reaction N2O* → NO* + N* on Ru(0001) precovered with 0.6 p-cymene per nm², 1.59 nm² cell, cymene: p-cymene; rev-vdW-DF2 (remark: this method missed its lab check on clean surfaces' barriers; the clean surface's value is doubtful; the clean surface's cell may differ in width); energy of the transition state less that on the clean surface, both relative to the gas: -0.06 eV
the reaction CH3CH(CH3)OH* → CH3C(CH3)OH* + H* on Ir(111) precovered with 2.5 Me-amd per nm², 1.61 nm² cell, Me-amd: N,N'-dimethylacetamidinate; r2SCAN+rVV10//rev-vdW-DF2 (remark: the same calculation in rev-vdW-DF2 missed its lab check on clean surfaces' barriers; it binds differently on the clean surface; the clean surface's cell may differ in width); energy of the transition state less that on the clean surface, both relative to the gas: 0.27 eV